Computed values

Formula, Case, Functional, Remark, Result
adsorbate-free W (110) facet, "surface W atom (bonded to 10 W, and to N and C of the adsorbate; 0.1 Å above the adsorbate-free surface's top heavy atom; one of 2 alike) beside intact adsorbed 1,3-dimethylimidazol-2-ylidene, adsorbed at an areal density of 0.88/nm²", r2SCAN ΔSCF on r2SCAN+rVV10 geometries, "its lab check passed, but had no case like this", "core-level W 4f7/2 binding energy (from the Fermi level, calibrated to one measured line) 31.49 eV; core-level W 4f7/2 binding-energy shift (relative to the substrate's own line) 0.10 eV; initial-state part of the W 4f7/2 shift (relative to the substrate's own line) 0.19 eV; final-state (screening) part of the W 4f7/2 shift (relative to the substrate's own line) -0.09 eV"
single-layer WS₂ with an amorphous HfO₂ overlayer, mean line of the regular W atoms inside the monolayer WS2 in a stack, PBEsol ΔSCF on HSE06+D3(BJ) geometries, one small model of the interface, "core-level W 4f7/2 binding energy (from the valence band maximum of monolayer WS2, calibrated to one measured line) 31.61 eV"
monoclinic HfO2(010) between W(110) electrodes, W atom (bonded to 1 O at 2.02 Å and 9 W at 2.59 to 3.29 Å; in the electrode's outer plane) in a stack, PBEsol ΔSCF on r2SCAN geometries, atoms' shifts narrowly missed their lab check; one small model of the interface, "core-level W 4f7/2 binding energy (from the Fermi level, calibrated to one measured line) 31.41 eV; core-level W 4f binding-energy shift (relative to the mean line inside the electrode) 0.31 eV; initial-state part of the W 4f shift (relative to the mean line inside the electrode) 0.45 eV; final-state (screening) part of the W 4f shift (relative to the mean line inside the electrode) -0.14 eV"
orthorhombic Hf0.5Zr0.5O2 between W(001) electrodes with 6.0 more O per nm², W atom (bonded to 1 O at 1.85 Å and 7 W at 2.66 to 3.20 Å; in the electrode's outer plane that the polarization points away from) in a stack, LAK ΔSCF on r2SCAN geometries, "atoms' shifts narrowly missed their lab check; one small model of the interface; the stack has a lower, rebuilt form", "core-level W 4f7/2 binding energy (from the Fermi level, calibrated to one measured line) 31.39 eV; core-level W 4f binding-energy shift (relative to the mean line inside the electrode) 0.36 eV"
adsorbate-free Ru (0001) facet, "W atom (bonded to 5 Cl, and to 3 Ru of the surface) of intact adsorbed WCl5, adsorbed at an areal density of 0.99/nm²", PBEsol ΔSCF on r2SCAN+rVV10 geometries, "its lab check passed, but had no case like this; its calibration, in a metal, may not carry over; at best metastable, as a reacted form is lower; about the mean of a spin-split line; less sure for a transition metal in a compound", "core-level W 4f7/2 binding energy (from the Fermi level, calibrated to one measured line) 32.00 eV"
"bare, unpassivated NiSi(010) (space group No. 62, Pnma setting, b shortest)", "W atom (in F5W; bonded to 5 F, and to Si of the surface) of reacted WF6 (split into F5W (on Si) and F (on Si)), adsorbed at an areal density of 0.89/nm²", r2SCAN ΔSCF on r2SCAN+rVV10 geometries, "its lab check passed, but had no case like this; the thin slab distorts; the surface is metastable, as it has a lower form; its calibration, in a metal, may not carry over; other products may be lower; less sure for a transition metal in a compound", "core-level W 4f7/2 binding energy (from the Fermi level, calibrated to one measured line) 33.77 eV"
α-cristobalite SiO₂(101) surface with 4.9 single silanol groups per nm², "W atom (in F4HW; bonded to H and 4 F, and to 2 O of the surface) of the adsorbed product of the step O-WF5* + Si2H6 → O-WHF4* + SiH2(SiH3)F (earlier: WF6 binds at O-H and loses F as HF), adsorbed at an areal density of 0.61/nm²", HSE06 ΔSCF on r2SCAN+rVV10 geometries, "its lab check passed, but had no case like this; its calibration, in a metal, may not carry over; the product may have lower forms; less sure, as electrons probably drifted into a level that the hole pulls down; functionals disagree widely; less sure for a transition metal in a compound", "core-level W 4f7/2 binding energy (from the vacuum level of the adsorbate-free surface, calibrated to one measured line) 43.42 eV"
bare RuAl (110) substrate, "W atom (in C4O4W; bonded to 4 C, and to 2 Ru and Al of the surface) of reacted W(CO)6 (split into C4O4W (on Al and Ru) and 2 × CO (on Ru)), adsorbed at an areal density of 1.00/nm²", r2SCAN ΔSCF on r2SCAN+rVV10 geometries, "its lab check passed, but had no case like this; its calibration, in a metal, may not carry over; other products may be lower; less sure for a transition metal in a compound", "core-level W 4f7/2 binding energy (from the Fermi level, calibrated to one measured line) 30.86 eV"
"bare Si(100), with buckled dimers (p(2×2))", "W atom (in C5O5W; bonded to 5 C, and to Si of the surface) of reacted W(CO)6 (split into C5O5W (on Si) and CO (on Si)), coverage 0.85 per nm²", HSE06 ΔSCF on r2SCAN+rVV10 geometries, "its lab check passed, but had no case like this; its calibration, in a metal, may not carry over; other products may be lower; less sure for a transition metal in a compound", "core-level W 4f7/2 binding energy (from the vacuum level of the adsorbate-free surface, calibrated to one measured line) 36.70 eV"